Task: estimate the harmonic transition-state theory on r2SCAN+rVV10//rev-vdW-DF2 result for RuF* → Ru* + F* on O-precovered Ru(0001) (11.8 O/nm²) (1.02 nm² cell) (remark: the same calculation in rev-vdW-DF2 missed its lab check on clean surfaces' barriers).
Answer: log10 of the forward rate constant in s⁻¹ (200 °C) 0.2, log10 of the forward rate constant in s⁻¹ (300 °C) 2.3 and log10 of the forward rate constant in s⁻¹ (400 °C) 3.7

Q: What does harmonic transition-state theory on r2SCAN+rVV10//rev-vdW-DF2 give for the reaction (CH3)2NNH2* + O* → CH3N(CH2)NH2* + OH* on Mo(110) (remark: the same calculation in rev-vdW-DF2 missed its lab check on barriers)?
A: The log10 of the forward rate constant in s⁻¹ (200 °C, per site at unit coverages) is -0.5, the log10 of the forward rate constant in s⁻¹ (300 °C, per site at unit coverages) is 1.7, the log10 of the forward rate constant in s⁻¹ (400 °C, per site at unit coverages) is 3.3 and the log10 of the backward rate constant in s⁻¹ (300 °C, per site at unit coverages) is 3.9.

Task: estimate the harmonic transition-state theory on r2SCAN+rVV10//rev-vdW-DF2 result for the reaction IrO(MeCp)* → IrO* + (MeCp)* on Ir(211) (remark: the same calculation in rev-vdW-DF2 missed its lab check on barriers).
Answer: log10 of the forward rate constant in s⁻¹ (200 °C) 11.1, log10 of the forward rate constant in s⁻¹ (300 °C) 11.4, log10 of the forward rate constant in s⁻¹ (400 °C) 11.6 and log10 of the backward rate constant in s⁻¹ (300 °C, per site at unit coverages) 2.1

Q: What does harmonic transition-state theory on RPBE//rev-vdW-DF2 give for the reaction AlCl* → Al* + Cl* on Rh(211)?
A: The log10 of the forward rate constant in s⁻¹ (200 °C) is 5.6, the log10 of the forward rate constant in s⁻¹ (300 °C) is 6.8, the log10 of the forward rate constant in s⁻¹ (400 °C) is 7.6, the log10 of the backward rate constant in s⁻¹ (300 °C, per site at unit coverages) is 8.7 and the log10 of the reaction probability per collision from the gas (300 °C) is 0.0.